First-principles data

## 2-atom Cu cluster on Ru(0001), with a full layer of H in fcc hollows, lowest form found, unreacted with the surface
RPBE results
remark: the same calculation in r2SCAN+rVV10 missed its lab check; rests on an intact structure that is metastable against reacting with the surface
island binding energy per atom with respect to well-separated adatoms (> 0 if bound): 0.15 eV
reaction energy for cluster(N) → cluster(N−1) + isolated adatom, all adsorbed: 0.29 eV
ΔE per atom relative to bulk metal: 1.01 eV
E_b/n relative to isolated gas-phase atoms (positive = bound): 2.03 eV

## gas-phase dissociation TeH(vinyl) → Te(vinyl) + H
r2SCAN-D4//ωB97X-D3(BJ) results
remark: not checked against measurements
bond dissociation energy at 0 K: 2.60 eV

## amorphous InGaZnO4 (cooled at 270 K/ps), O atom (bonded to 2 In and 1 Ga; 1.74 Å from the defect) at interstitial H (charge -1; as a hydroxyl; nearest metals In at 2.5 Å, In at 2.5 Å, In at 2.8 Å, Zn at 2.8 Å and In at 3.0 Å)
LAK on r2SCAN geometries results
remark: such values missed their lab check; a learned potential made the glass; metals trap two of the electrons, and in HSE06 such forms are almost never as stable as charge +1
C_Q(¹⁷O): -2.54 MHz

## SiCl on Si-terminated tetragonal MoSi2(112)
optB88-vdW//rev-vdW-DF2 results
remark: the same calculation in rev-vdW-DF2 missed its lab check; the surface itself rearranges
ΔE_form with SiH4, HCl and H2 gases as the energy reference: -0.98 eV

## free-standing (001) slab of monoclinic (P21/c) HfO2 with 4 cation layers, with 2 × (O replaced by 2 F) on each face per 26 Å² cell
LDA on r2SCAN+rVV10 geometries results
remark: not checked against measurements
surface energy σ (mean of both faces, relative to the crystal and free HF and H2O at 0 K): -1.01 J m⁻²
formation energy relative to bulk monoclinic P21/c and gas-phase HF and H2O at 0 K: -417.7 meV per cation
reaction energy relative to the bare film per O replaced by 2 F, consuming HF and releasing H2O (negative if favorable): -2.452 eV
magnitude of the vacuum potential step across the slab: 0.00 eV

## amorphous Ga-Zn-O with Ga:Zn = 1:1, H atom (neighbours Zn at 1.73 Å (which has 4 O), Zn at 2.00 Å (4 O); nearest O at 2.56 and 2.62 Å) with the most spin in its sphere at interstitial H (charge 0; as H on metal; nearest metals Zn at 1.7 Å, Zn at 2.0 Å, Ga at 3.0 Å, Ga at 3.1 Å and Ga at 3.1 Å)
HSE06 on r2SCAN geometries results
remark: a learned potential made the glass; this form is never the stable one in HSE06
s-orbital spin population in the atom's PAW sphere: 0.242 electrons

## aqueous-phase Zn–O bond scission by HF in the Zn(OH)(H2O)2–OGa(OH)2(H2O) cluster model of In-, Ga-, Zn- or Sn-based oxides (IGZO, ITO, etc.), 3 further explicit waters, etchant at 1 mol/L, a path on which the metal first binds the new group
B3LYP-D4/C-PCM results
remark: this method missed its lab check; the metal has fewer neighbors than in many solids, so may react far more easily than its film; the metal may hold too few waters; ωB97M-V's barriers on metals are below measured ones; forms with a further bridge, which can be much lower, were left out
Gibbs free energy increase at 25 °C between the two points that define the ωB97M-V barrier: 30.5 kJ mol⁻¹

## adsorbed Cr(CO)6 on the clean (001) surface of C54-TiSi2, coverage 0.64 per nm², intact
r2SCAN+rVV10 results
remark: the thin slab distorts; the surface is metastable, as it has a lower form
shortest bond length between an Cr atom of the adsorbate and an Si atom of the surface: 2.55 Å
shortest bond length between an C atom of the adsorbate and an Ti atom of the surface: 2.18 Å
shortest bond length between an C atom of the adsorbate and an Si atom of the surface: 1.90 Å
shortest bond length between an O atom of the adsorbate and an Ti atom of the surface: 1.88 Å
largest Δd(Cr-C) on adsorption: 0.322 Å
largest Δd(C-O) on adsorption: 0.250 Å

## Ag (space group No. 225), free-standing (100) slab, 0.62 nm thick,, 3 atomic layers, 300 K, current along [001]
RPBE on rescaled r2SCAN geometries results
remark: not checked against measurements
Sharvin conductance per unit width: 7.04 G₀/nm
G_ballistic/A: 0.863 ×10¹⁵ S/m²
(G_bal/A)/(G_bal/A)_bulk: 1.05
conductivity relative to bulk at the same constant relaxation time: 0.932

## 5-layer WS2 with AbA BcB AbA CaC AbA stacking, sites lettered from the bottom, anions in capitals
HSE06 on r2SCAN+rVV10 geometries results
remark: not checked against measurements
VBM at Γ relative to the vacuum level above: -5.515 eV
VBM weight on layer 1 from the bottom: 9 %
VBM weight on layer 2 from the bottom: 36 %
VBM weight on layer 3 from the bottom: 36 %
VBM weight on layer 4 from the bottom: 16 %
VBM weight on layer 5 from the bottom: 3 %

## rhenium at the Σ11 (332)[1-10] symmetric tilt boundary of body-centered cubic Mo, one solute atom per 0.93 nm²
RPBE results
remark: only its sign in r2SCAN was checked against measurements
Rice-Wang ΔW_sep per solute, most favorable free-surface site on either side of the fracture (< 0 embrittling): 0.37 eV

## reaction Ru(EtCp)2(g) + 1/3 Si3H8(g) → RuSi(s) + 2 cyclo[C(CHCH3)CHCHCHCH](g) + 7/3 H2(g)
ωB97M(2) with measured sublimation enthalpies and rev-vdW-DF2's formation energy of the solid results
remark: the same calculation in ωB97M-V missed its lab check
change in enthalpy on reaction, ΔH, at 298 K: 1.75 eV

## hydroxylated α-Al2O3(0001) surface with 15.3 bridging OH groups per nm², C atom (bonded to 3 H and C; one of 2 alike) of intact adsorbed AlMe2(OiPr), coverage 0.73 per nm²
r2SCAN ΔSCF on r2SCAN+rVV10 geometries results
remark: its lab check passed, but had no case like this
binding energy E_b of the carbon 1s level with respect to the vacuum level of the surface without adsorbates (calibrated to one measured line): 288.93 eV

## gas-phase reaction SiMe3(OH) → SiMe3 + OH
PBE0-D3(BJ) results
r(Si-O), leaving ligand, reactant geometry: 1.661 Å
total Wiberg-Mayer bond index to the leaving ligand: 0.79
k_rel (relaxed force constant) of the bond undergoing dissociation: 433 N/m
q_Bader(LG), reactant (LG = leaving group): -0.83 e
unrelaxed electronic dissociation energy: 534 kJ mol⁻¹

## amorphous In-Ga-Zn oxide (In:Ga:Zn = 5:1:3), In atom (bonded to 6 O at 2.10 to 2.48 Å), defect-free, quenched sample 4
LAK on r2SCAN geometries results
remark: such values missed their lab check, which had only other elements; a learned potential made the glass
indium-115 quadrupolar coupling C_Q: 150 MHz

## wurtzite GaN with La on 16.7% of the cation sites, (0001) film at -1% biaxial strain, one quasi-random Ga40La8N48 cell
r2SCAN+rVV10 results
remark: this method missed its lab check
ε_∞,⊥: 6.15
electronic dielectric constant along [0001]: 6.32